crystal; symmetry; case; theory; remark; on-site force constant of Ni (softest direction) [eV/Å²]; on-site force constant of Ni (intermediate direction) [eV/Å²]; on-site force constant of Ni (stiffest direction) [eV/Å²]
wurtzite AlN; P63mc; Ni on the Al site, -1 charge state with 2 unpaired e⁻; PBEsol; "from a small supercell, whose images affect the defect strongly; sensitive to a small gap between the defect's levels; one k-point may split these falsely by several percent"; 8.4; 9.4; 11.6